Calculated properties

Zn/Zr co-doped rocksalt GaN with 16.7% Zn and 16.7% Zr on the cation sites, cell and ions relaxed to zero stress, single Ga32Zn8Zr8N48 SQS cell / r²SCAN+rVV10 (remark: this method missed its lab check) / energy difference from the wurtzite phase, E − E_wurtzite 523.9 meV per formula unit
rock salt AlN with Er on 16.7% of the cation sites, stress-free, one quasi-random Al40Er8N48 cell / r2SCAN meta-GGA (remark: the same calculation in r2SCAN+rVV10 missed its lab check) / energy difference from the wurtzite phase, E − E_wurtzite 401.0 meV per formula unit